Computed values

Boltzmann equation in the hybrid HSE06 gives LuCu6Ta7O22 [C2] (temperature: 300) an orientationally averaged κph at T = 300 K from the BTE with HSE06 force constants of 2.74 W/(m K), a lattice thermal conductivity along the least conductive direction at 300 K (BTE, HSE06) of 2.37 W/(m K), a max-to-min anisotropy ratio of the phonon thermal conductivity at 300 K from HSE06 BTE calculations of 1.29, an average phonon linewidth-to-frequency ratio at 300 K from the Boltzmann transport equation with HSE06 of 2.32 % and a HSE06 BTE fraction of phonon thermal conductivity arising from intermode tunneling at 300 K of 26.65 %. Boltzmann equation in the hybrid HSE06 predicts that half-Heusler ZrNiSn [F-43m] (temperature: 300) has an orientationally averaged κph at T = 300 K from the BTE with HSE06 force constants of 18.15 W/(m K), a lattice thermal conductivity along the least conductive direction at 300 K (BTE, HSE06) of 18.15 W/(m K), a max-to-min anisotropy ratio of the phonon thermal conductivity at 300 K from HSE06 BTE calculations of 1.00, an average phonon linewidth-to-frequency ratio at 300 K from the Boltzmann transport equation with HSE06 of 0.50 % and a HSE06 BTE fraction of phonon thermal conductivity arising from intermode tunneling at 300 K of 1.00 %. In experiments on it, the thermal conductivity is 8.8 W/(m K) (half-Heusler, 298 K). Boltzmann equation in the hybrid HSE06 predicts that Ta2FeCoSnSb [R3m] (temperature: 300) has an orientationally averaged κph at T = 300 K from the BTE with HSE06 force constants of 24.21 W/(m K), a lattice thermal conductivity along the least conductive direction at 300 K (BTE, HSE06) of 24.06 W/(m K), a max-to-min anisotropy ratio of the phonon thermal conductivity at 300 K from HSE06 BTE calculations of 1.01, an average phonon linewidth-to-frequency ratio at 300 K from the Boltzmann transport equation with HSE06 of 0.44 % and a HSE06 BTE fraction of phonon thermal conductivity arising from intermode tunneling at 300 K of 0.50 %. Boltzmann equation in the hybrid HSE06 predicts that zincblende MgS (temperature: 300) has an orientationally averaged κph at T = 300 K from the BTE with HSE06 force constants of 42.27 W/(m K), a lattice thermal conductivity along the least conductive direction at 300 K (BTE, HSE06) of 42.27 W/(m K), a max-to-min anisotropy ratio of the phonon thermal conductivity at 300 K from HSE06 BTE calculations of 1.00, an average phonon linewidth-to-frequency ratio at 300 K from the Boltzmann transport equation with HSE06 of 0.64 % and a HSE06 BTE fraction of phonon thermal conductivity arising from intermode tunneling at 300 K of 0.45 %. Boltzmann equation in the hybrid HSE06 predicts that calcite LuBO3 [R-3c] (temperature: 300) has an orientationally averaged κph at T = 300 K from the BTE with HSE06 force constants of 9.55 W/(m K), a lattice thermal conductivity along the least conductive direction at 300 K (BTE, HSE06) of 9.29 W/(m K), a max-to-min anisotropy ratio of the phonon thermal conductivity at 300 K from HSE06 BTE calculations of 1.08, an average phonon linewidth-to-frequency ratio at 300 K from the Boltzmann transport equation with HSE06 of 1.62 % and a HSE06 BTE fraction of phonon thermal conductivity arising from intermode tunneling at 300 K of 2.26 %. Boltzmann equation in the hybrid HSE06 predicts that CrWO4 [C2/m] (temperature: 300) (remark: without scattering by spins) has an orientationally averaged κph at T = 300 K from the BTE with HSE06 force constants of 39.31 W/(m K), a lattice thermal conductivity along the least conductive direction at 300 K (BTE, HSE06) of 26.74 W/(m K) and a max-to-min anisotropy ratio of the phonon thermal conductivity at 300 K from HSE06 BTE calculations of 2.16. Boltzmann equation in the hybrid HSE06 gives Cu2Ta4O11 [C2/c] (temperature: 300) an orientationally averaged κph at T = 300 K from the BTE with HSE06 force constants of 2.54 W/(m K), an average phonon linewidth-to-frequency ratio at 300 K from the Boltzmann transport equation with HSE06 of 3.00 % and a HSE06 BTE fraction of phonon thermal conductivity arising from intermode tunneling at 300 K of 25.59 %. Boltzmann equation in the hybrid HSE06 predicts that RaNiO3 [P63/mmc] (temperature: 300) has an orientationally averaged κph at T = 300 K from the BTE with HSE06 force constants of 20.18 W/(m K), a smallest principal value of the lattice thermal conductivity tensor at 300 K (HSE06) of 1.78 W/(m K), a HSE06 anisotropy ratio (max/min) of the lattice thermal conductivity at 300 K of 32.0, a HSE06 average phonon linewidth-to-frequency ratio at 300 K of 2.0 % and a HSE06 BTE fraction of phonon thermal conductivity arising from intermode tunneling at 300 K of 1.18 %. Boltzmann equation in the hybrid HSE06 predicts that SrLaBiTe [P4/mmm] (temperature: 300) has an orientationally averaged κph at T = 300 K from the BTE with HSE06 force constants of 8.14 W/(m K), a lattice thermal conductivity along the least conductive direction at 300 K (BTE, HSE06) of 7.52 W/(m K), a max-to-min anisotropy ratio of the phonon thermal conductivity at 300 K from HSE06 BTE calculations of 1.12, an average phonon linewidth-to-frequency ratio at 300 K from the Boltzmann transport equation with HSE06 of 0.92 % and a HSE06 BTE fraction of phonon thermal conductivity arising from intermode tunneling at 300 K of 0.76 %. Boltzmann equation in the hybrid HSE06+D3 predicts that WSi4As2P4 [P-6m2] (temperature: 300) has an orientationally averaged κph at T = 300 K from the BTE with HSE06 force constants of 71.95 W/(m K), a lattice thermal conductivity along the least conductive direction at 300 K (BTE, HSE06) of 2.22 W/(m K), a max-to-min anisotropy ratio of the phonon thermal conductivity at 300 K from HSE06 BTE calculations of 48.08, an average phonon linewidth-to-frequency ratio at 300 K from the Boltzmann transport equation with HSE06 of 0.23 % and a HSE06 BTE fraction of phonon thermal conductivity arising from intermode tunneling at 300 K of 0.04 %. Boltzmann equation in the hybrid HSE06 gives Mg3MoN4 [P-43m] (temperature: 300) an orientationally averaged κph at T = 300 K from the BTE with HSE06 force constants of 46.44 W/(m K), a smallest principal value of the lattice thermal conductivity tensor at 300 K (HSE06) of 46.4 W/(m K), a max-to-min anisotropy ratio of the phonon thermal conductivity at 300 K from HSE06 BTE calculations of 1.00, an average phonon linewidth-to-frequency ratio at 300 K from the Boltzmann transport equation with HSE06 of 0.50 % and a HSE06 BTE fraction of phonon thermal conductivity arising from intermode tunneling at 300 K of 0.81 %. Boltzmann equation in the hybrid HSE06 predicts that KYMg4Se4S2 [P-3m1] (temperature: 300) has an orientationally averaged κph at T = 300 K from the BTE with HSE06 force constants of 6.90 W/(m K), a lattice thermal conductivity along the least conductive direction at 300 K (BTE, HSE06) of 2.14 W/(m K), a max-to-min anisotropy ratio of the phonon thermal conductivity at 300 K from HSE06 BTE calculations of 4.34, an average phonon linewidth-to-frequency ratio at 300 K from the Boltzmann transport equation with HSE06 of 1.00 % and a HSE06 BTE fraction of phonon thermal conductivity arising from intermode tunneling at 300 K of 2.00 %. Boltzmann equation in the hybrid HSE06 gives ScAlO3 [R3c] (temperature: 300, grain: 20) an orientationally averaged κph at T = 300 K from the BTE with HSE06 force constants of 15.27 W/(m K), a lattice thermal conductivity along the least conductive direction at 300 K (BTE, HSE06) of 14.90 W/(m K), a max-to-min anisotropy ratio of the phonon thermal conductivity at 300 K from HSE06 BTE calculations of 1.04, an average phonon linewidth-to-frequency ratio at 300 K from the Boltzmann transport equation with HSE06 of 1.30 %, a HSE06 BTE fraction of phonon thermal conductivity arising from intermode tunneling at 300 K of 3.24 % and a κl,avg (HSE06, T = 300 K, grain size 20 nm) of 5.5 W/(m K). Boltzmann equation in the hybrid HSE06 predicts that TiSiO4 [Cmmm] (temperature: 300, grain: 20) has an orientationally averaged κph at T = 300 K from the BTE with HSE06 force constants of 26.65 W/(m K), a lattice thermal conductivity along the least conductive direction at 300 K (BTE, HSE06) of 20.52 W/(m K), a max-to-min anisotropy ratio of the phonon thermal conductivity at 300 K from HSE06 BTE calculations of 1.76, an average phonon linewidth-to-frequency ratio at 300 K from the Boltzmann transport equation with HSE06 of 1.88 %, a HSE06 BTE fraction of phonon thermal conductivity arising from intermode tunneling at 300 K of 1.93 % and a κl,avg (HSE06, T = 300 K, grain size 20 nm) of 10.5 W/(m K). Boltzmann equation in the hybrid HSE06 gives Cs2SrSiS4 [P21/c] (temperature: 300) an orientationally averaged κph at T = 300 K from the BTE with HSE06 force constants of 0.38 W/(m K), a lattice thermal conductivity along the least conductive direction at 300 K (BTE, HSE06) of 0.32 W/(m K), a max-to-min anisotropy ratio of the phonon thermal conductivity at 300 K from HSE06 BTE calculations of 1.39, an average phonon linewidth-to-frequency ratio at 300 K from the Boltzmann transport equation with HSE06 of 4.55 % and a HSE06 BTE fraction of phonon thermal conductivity arising from intermode tunneling at 300 K of 38.26 %. Boltzmann equation in the hybrid HSE06 gives NaCuO2 [Pnma] (temperature: 300) an orientationally averaged κph at T = 300 K from the BTE with HSE06 force constants of 9.93 W/(m K), a lattice thermal conductivity along the least conductive direction at 300 K (BTE, HSE06) of 1.90 W/(m K), a max-to-min anisotropy ratio of the phonon thermal conductivity at 300 K from HSE06 BTE calculations of 13.31, an average phonon linewidth-to-frequency ratio at 300 K from the Boltzmann transport equation with HSE06 of 2.38 % and a HSE06 BTE fraction of phonon thermal conductivity arising from intermode tunneling at 300 K of 6.41 %. Boltzmann equation in the hybrid HSE06 predicts that scheelite SrWO4 [I41/a] (temperature: 300) has an orientationally averaged κph at T = 300 K from the BTE with HSE06 force constants of 2.59 W/(m K), a lattice thermal conductivity along the least conductive direction at 300 K (BTE, HSE06) of 2.55 W/(m K), a max-to-min anisotropy ratio of the phonon thermal conductivity at 300 K from HSE06 BTE calculations of 1.02, a HSE06 average phonon linewidth-to-frequency ratio at 300 K of 2.4 % and a HSE06 BTE fraction of phonon thermal conductivity arising from intermode tunneling at 300 K of 9.49 %. As measured, it has a thermal conductivity of 3 W/(m K) (single crystal, 298 K). Boltzmann equation in the hybrid HSE06 gives GaAlF6 [R-3] (temperature: 300) an orientationally averaged κph at T = 300 K from the BTE with HSE06 force constants of 8.58 W/(m K), a lattice thermal conductivity along the least conductive direction at 300 K (BTE, HSE06) of 7.82 W/(m K), a max-to-min anisotropy ratio of the phonon thermal conductivity at 300 K from HSE06 BTE calculations of 1.29, an average phonon linewidth-to-frequency ratio at 300 K from the Boltzmann transport equation with HSE06 of 1.84 % and a HSE06 BTE fraction of phonon thermal conductivity arising from intermode tunneling at 300 K of 5.10 %. Boltzmann equation in the hybrid HSE06 gives spinel MgRh2O4 (temperature: 300) an orientationally averaged κph at T = 300 K from the BTE with HSE06 force constants of 69.92 W/(m K), a smallest principal value of the lattice thermal conductivity tensor at 300 K (HSE06) of 69.9 W/(m K), a max-to-min anisotropy ratio of the phonon thermal conductivity at 300 K from HSE06 BTE calculations of 1.00, an average phonon linewidth-to-frequency ratio at 300 K from the Boltzmann transport equation with HSE06 of 0.46 % and a HSE06 BTE fraction of phonon thermal conductivity arising from intermode tunneling at 300 K of 0.62 %. Boltzmann equation in the hybrid HSE06 predicts that tetragonal PbTiO3 [P4mm] (temperature: 300) has an orientationally averaged κph at T = 300 K from the BTE with HSE06 force constants of 5.57 W/(m K), a lattice thermal conductivity along the least conductive direction at 300 K (BTE, HSE06) of 3.37 W/(m K), a max-to-min anisotropy ratio of the phonon thermal conductivity at 300 K from HSE06 BTE calculations of 1.98, an average phonon linewidth-to-frequency ratio at 300 K from the Boltzmann transport equation with HSE06 of 3.60 % and a HSE06 BTE fraction of phonon thermal conductivity arising from intermode tunneling at 300 K of 6.00 %. In the lab, it shows a thermal conductivity of 2 W/(m K) (single crystal). Boltzmann equation in the hybrid HSE06 gives CuSi2O5 [Pnma] (temperature: 300) (remark: without scattering by spins) an orientationally averaged κph at T = 300 K from the BTE with HSE06 force constants of 3.39 W/(m K), a lattice thermal conductivity along the least conductive direction at 300 K (BTE, HSE06) of 1.12 W/(m K) and a max-to-min anisotropy ratio of the phonon thermal conductivity at 300 K from HSE06 BTE calculations of 5.65. Boltzmann equation in the hybrid HSE06 predicts that BaNb2O6 [Pbcn] (temperature: 300) has an orientationally averaged κph at T = 300 K from the BTE with HSE06 force constants of 1.93 W/(m K), a lattice thermal conductivity along the least conductive direction at 300 K (BTE, HSE06) of 1.34 W/(m K), a max-to-min anisotropy ratio of the phonon thermal conductivity at 300 K from HSE06 BTE calculations of 2.19, a HSE06 average phonon linewidth-to-frequency ratio at 300 K of 3.1 % and a HSE06 BTE fraction of phonon thermal conductivity arising from intermode tunneling at 300 K of 25.25 %. Boltzmann equation in the hybrid HSE06+D3 predicts that SbAs3O6 [P21] (temperature: 300) has an orientationally averaged κph at T = 300 K from the BTE with HSE06 force constants of 1.94 W/(m K), a lattice thermal conductivity along the least conductive direction at 300 K (BTE, HSE06) of 1.02 W/(m K), a max-to-min anisotropy ratio of the phonon thermal conductivity at 300 K from HSE06 BTE calculations of 3.17, an average phonon linewidth-to-frequency ratio at 300 K from the Boltzmann transport equation with HSE06 of 2.25 % and a HSE06 BTE fraction of phonon thermal conductivity arising from intermode tunneling at 300 K of 8.57 %. Boltzmann equation in the hybrid HSE06 gives ZnAl2SiAs4 [I-42m] (temperature: 300) an orientationally averaged κph at T = 300 K from the BTE with HSE06 force constants of 30.03 W/(m K), a lattice thermal conductivity along the least conductive direction at 300 K (BTE, HSE06) of 29.98 W/(m K), a max-to-min anisotropy ratio of the phonon thermal conductivity at 300 K from HSE06 BTE calculations of 1.00, an average phonon linewidth-to-frequency ratio at 300 K from the Boltzmann transport equation with HSE06 of 0.42 % and a HSE06 BTE fraction of phonon thermal conductivity arising from intermode tunneling at 300 K of 0.41 %.